Calculated properties

AlHf$_{4}$C$_{2}$Se in P$\bar{6}$m2
functional: vdW-DF3-opt1
density of states within about 0.2 eV of the Fermi level: 0.201 states/eV per atom

VCrTlI$_{6}$(11$\bar{2}$0) slab in P312, t$_{film}$ = 3.5 Å
functional: TASK
largest spin moment on one atom: 3.964 μB

Cu2Sn3 in R-3c, (0001) surface, 10.5 Å film
functional: PET-OMat-S (machine-learned potential)
surface energy: 0.74 J/m²

GaZnMg(110) slab in C2/m, t$_{film}$ = 11.1 Å
functional: PET-MAD-S 1.6 (machine-learned potential)
surface energy: 1.07 J/m²